r2SCAN+rVV10 predicts that the reaction [C2H3O2]* + MoO2(acac)2 → acac* + [C2H3O2]MoO2(acac)* (MoO2(acac)2 = bis(acetylacetonato)dioxomolybdenum) at a full inhibitor layer of acetic acid (bound by AcOH + OH* → C2H3O2* + H2O; 5.4 per nm²) on amorphous Al2O3 with 7.2 OH per nm² (1.11 nm² cell) (remark: not checked against measurements; one patch of a glass that a learned potential made; the reference layer relaxed to a lower form; the slab has a lower form) has a reaction energy with the products still adsorbed, referenced to the separated reactants of 0.35 eV.
ωB97M-V//r2SCAN+rVV10 predicts that the reaction HfCl4 → HfCl3* + Cl* at a full inhibitor layer of butyltrihydroxysilane (bound by Si(nBu)(OH)3 + OH* → SiC4H11O3* + H2O; 4.2 per nm²) on a-HfO2 with a surface OH coverage of 6.7 per nm² (surface cell area 1.19 nm²) (remark: not checked against measurements; one patch of a glass that a learned potential made; the reference layer relaxed to a lower form) has a reaction energy with the products still adsorbed, referenced to the separated reactants of -0.44 eV.
optB88-vdW//r2SCAN+rVV10 gives the reaction F* + Hf(NEtMe)4 → NEtMe* + HfF(NEtMe)3 (Hf(NEtMe)4 = tetrakis(ethylmethylamido)hafnium) on fluorine-functionalized amorphous SiO2 at a coverage of 4.1 F/nm² (surface cell area 1.45 nm²) (remark: not checked against measurements; one patch of a glass that a learned potential made; the slab has a lower form) a reaction energy with the products still adsorbed, referenced to the separated reactants of -1.53 eV, an overall reaction energy, separated reactants to separated products of -0.74 eV and a desorption energy of the gaseous by-product of 0.79 eV.
rev-vdW-DF2//r2SCAN+rVV10 gives the reaction MoOCl(μ-O)* + H2 → MoHCl(OH)(μ-O)* on Si(100)-(2×1), with one H on each dimer atom, carrying the product of Si-H* + MoO2Cl2 → Si-MoO2Cl* + HCl (with one of its O inserted into a bond of the surface) (1.18 nm² cell) (remark: not checked against measurements; a structure isn't fully relaxed; the path runs on past a lower product; the path was followed in a higher electronic state; the precursor's own reaction is doubtful) a reaction energy with the products still adsorbed, referenced to the separated reactants of 0.09 eV.
RPBE//r2SCAN+rVV10 predicts that the reaction SiC3H9* + Cl* → SiC2H6Cl* + CH3* at a full inhibitor layer of chlorotrimethylsilane (bound by SiMe3Cl → SiC3H9* + Cl*; 2.2 per nm²) on bare TiN(100) (1.78 nm² cell) (remark: r2SCAN+rVV10 missed its lab check on layers' densities and losses; the products may lie far above their lowest places) has a reaction energy excluding product desorption of 0.49 eV.
r2SCAN+rVV10 predicts that the reaction [C6H6N]* + MoCl5 → Cl* + [C6H6N]MoCl4* at a full inhibitor layer of aniline (bound by aniline → C6H6N* + ½ H2; 4.0 per nm²) on Ru(0001) with a (2×2) overlayer of 0.25 ML O in hcp hollow sites (surface cell area 1.76 nm²) (remark: not checked against measurements) has a reaction energy with the products still adsorbed, referenced to the separated reactants of -1.32 eV.
rev-vdW-DF2//r2SCAN+rVV10 gives the reaction [C6H6N]* + HfCl4 → Cl* + [C6H6N]HfCl3 at a full inhibitor layer of aniline (bound by aniline → C6H6N* + ½ H2; 3.0 per nm²) on bare Rh(111) (0.99 nm² cell) (remark: not checked against measurements; its electronic state is in doubt; r2SCAN+rVV10's magnetism here may be an artefact) a reaction energy with the products still adsorbed, referenced to the separated reactants of -1.29 eV.
r2SCAN+rVV10 gives the reaction Hf(NMe2)4 → C8H23HfN4* + H* (by C-H scission; Hf(NMe2)4 = tetrakis(dimethylamido)hafnium) at a full inhibitor layer of butanethiol (bound by BuSH → C4H9S* + H*; 4.4 per nm²) on bare NiSi(010), in the setting Pnma, whose b is the shortest axis (1.13 nm² cell) (remark: not checked against measurements; a product has no bond to the surface, and might desorb; the slab has a lower form) a reaction energy with the products still adsorbed, referenced to the separated reactants of 0.96 eV.
RPBE//r2SCAN+rVV10 predicts that the reaction MoCl5 → MoCl4* + Cl* on bare cubic TaN(100), distorted (1.54 nm² cell) (remark: not checked against measurements; a structure isn't fully relaxed; its electronic state is in doubt; the ideal slab's distortion is peculiar to this cell) has a reaction energy with the products still adsorbed, referenced to the separated reactants of -5.43 eV.
optB88-vdW//r2SCAN+rVV10 gives the reaction C2H3O2* → C2H3O* + O* at a full inhibitor layer of acetic acid (bound by AcOH + OH* → C2H3O2* + H2O; 3.8 per nm²) on amorphous RuO2 film on Ru(0001) bearing 3.8 OH/nm² (model of the native oxide on Ru) (surface cell area 1.57 nm²) (remark: r2SCAN+rVV10 missed its lab check on layers' densities and losses; its electronic state is in doubt; one patch of a glass that a learned potential made; the products may lie far above their lowest places) a reaction energy excluding product desorption of 1.54 eV.
r2SCAN+rVV10 gives the reaction Hf(NMe2)4 → C8H23HfN4* + H* (by C-H scission; Hf(NMe2)4 = tetrakis(dimethylamido)hafnium) at a full inhibitor layer of butanethiol (bound by BuSH → C4H9S* + H*; 2.5 per nm²) on clean (100) surface of TiC (surface cell area 1.21 nm²) (remark: not checked against measurements) a reaction energy with the products still adsorbed, referenced to the separated reactants of 0.03 eV.
optB88-vdW//r2SCAN+rVV10 gives the reaction O-H* + Ru(dmbd)(CO)3 → O-Ru(CO)3(dmbd·H)* (Ru(dmbd)(CO)3 = tricarbonyl(2,3-dimethylbutadiene)ruthenium) on hydroxylated (0001) surface of hexagonal La2O3 with 10.0 OH groups per nm² (surface cell area 1.20 nm²) (remark: not checked against measurements; other bonds change too; the slab has a lower form; the surface has many forms, and lower ones may exist) a reaction energy with the products still adsorbed, referenced to the separated reactants of 0.23 eV.
r2SCAN+rVV10 predicts that the reaction MoCl5 → MoCl4* + Cl* at a full inhibitor layer of imidazole (bound by imidazole → C3H3N2* + ½ H2; 6.1 per nm²) on clean tungsten (110) surface (surface cell area 1.48 nm²) (remark: not checked against measurements; other bonds change too; the inhibitors move aside, over an unknown barrier) has a reaction energy with the products still adsorbed, referenced to the separated reactants of -2.67 eV.
optB88-vdW//r2SCAN+rVV10 gives the reaction O-H* + MoO2Cl2 → O-MoO2Cl* + HCl at a full inhibitor layer of pyridine (bound by pyridine → C5H4N* + H*; 2.0 per nm²) on a-MoO3 surface (4.1 OH nm⁻²) representing the native oxide of molybdenum (surface cell area 1.46 nm²) (remark: not checked against measurements; a structure isn't fully relaxed; one patch of a glass that a learned potential made) an overall reaction energy, separated reactants to separated products of -0.62 eV.
optB88-vdW//r2SCAN+rVV10 gives the reaction [C2H3O2]* + Ru(chd)(CO)3 → [C2H3O2]Ru(chd)(CO)2* + CO (Ru(chd)(CO)3 = tricarbonyl(1,3-cyclohexadiene)ruthenium) at a full inhibitor layer of acetic acid (bound by AcOH → C2H3O2* + ½ H2; 6.7 per nm²) on bare Cu(111) (1.48 nm² cell) (remark: not checked against measurements) a reaction energy with the products still adsorbed, referenced to the separated reactants of 0.93 eV and an overall reaction energy, separated reactants to separated products of 0.95 eV.
HSE06-D3(BJ)//r2SCAN+rVV10 gives the reaction Hf(MeCp)2Me(OMe) → Hf(MeCp)2(OMe)* + Me* (opening one of the surface's Si-N bonds; Hf(MeCp)2Me(OMe) = methoxo(methyl)bis(methylcyclopentadienyl)hafnium) on a-Si3N4 (F: 4.3 nm⁻², NH: 4.3 nm⁻²) (surface cell area 1.16 nm²) (remark: not checked against measurements; its edge-sharing tetrahedra may be unusually reactive; one patch of a glass that a learned potential made; the slab has a lower form) a reaction energy with the products still adsorbed, referenced to the separated reactants of -1.32 eV.